- Ge1 Ni1 O3 in R-3, no. 148: r²SCAN+U net moment 0.00 μB/atom
- CaFe2O4 in Pnma: DFT-r2SCAN net moment 0.00 μB/atom
- Ca3AgHf3F20 in P63/m: r²SCAN0 net moment 0.00 μB/atom
- InSn4Te5 in R-3m: r²SCAN+rVV10 net moment 0.00 μB/atom
- Mn1 O6 Si2 Zn1 in C2/c, no. 15: DFT-r2SCAN net moment 0.00 μB/atom
- scandium indium sulfide (ScIn₃S₆) in R3, no. 146: DFT-HSE06 net moment 0.00 μB/atom
- intermetallic Sc₄Pt₂In₅ in Pbam, no. 55: DFT-r2SCAN net moment 0.00 μB/atom
- cordierite (Mg₂Al₄Si₅O₁₈): DFT-r2SCAN net moment 0.00 μB/atom
- SrZr(BO3)2 in R-3: DFT-HSE06 net moment 0.00 μB/atom
- Cl1 S1 Ti1 in Pmmn, no. 59: r²SCAN+D4 net moment 0.00 μB/atom
- ZrTi2N4 in Pnma: DFT-HSE06 net moment 0.00 μB/atom
- Ca3 La2 O14 Sb3 in C2/m, no. 12: DFT-r2SCAN (remark: the magnetic order is undecided) net moment 0.05 μB/atom
- Nb₂SnC MAX phase: DFT-r2SCAN net moment 0.00 μB/atom
- lanthanum tantalum oxide (LaTa₃O₉) in Pnma, no. 62: DFT-HSE06 net moment 0.00 μB/atom
- Ca3Ga2Sn2 in Immm: DFT-r2SCAN net moment 0.00 μB/atom
- N1 Nd3 S3 in Pnma, no. 62: r²SCAN+rVV10 (remark: 4f moments left out) net moment 0.00 μB/atom
- lanthanum gallium oxide (La₃GaO) in Pm-3m, no. 221: r²SCAN+rVV10 net moment 0.00 μB/atom
- B3 O6 Sb1 in C2, no. 5: r²SCAN+rVV10 net moment 0.00 μB/atom
- lead titanium oxide (Pb₃TiO₅) in P2₁, no. 4: DFT-r2SCAN net moment 0.00 μB/atom
- K2MnO4 in Pnma: r²SCAN+U (remark: the magnetic order is undecided) net moment 0.14 μB/atom
- I2 La2 Sb1 in P-3m1, no. 164: rev-vdW-DF2 net moment 0.00 μB/atom
- Sc3Si2 in P4/mbm: r²SCAN+rVV10 (remark: the magnetic order is undecided) net moment 0.12 μB/atom
- MgV2TeO7 in P-1: DFT-r2SCAN (remark: the magnetic order is undecided) net moment 0.18 μB/atom
- F6 Ga2 H2 Mg1 in C2/m, no. 12: r²SCAN+rVV10 net moment 0.00 μB/atom